First-principles data

CoTeO3 (Pnma) (at 300 K) was studied in r²SCAN+U, where its 100 × F_cubic/F_harmonic at classical thermal displacements equals 15, its percentage contribution of four-phonon processes to the scattering of heat-carrying phonons equals 7 and its Wigner coherence term as a percentage of total κL equals 12.
Within PBEsol + SOC, ZnIr2B2 (I4/mmm, tetragonal) is found to have a ħω_p,a of 2.9 eV and a plasma energy along the c axis of 1.1 eV.